Crystal	Symmetry	Case	Functional	Remark	Relative enthalpy ΔH vs. the P3121 polymorph [meV/atom]
Se	C2/m	at 1.5 GPa	LDA	doubtful: it includes the strain energy of another functional's geometry	61.59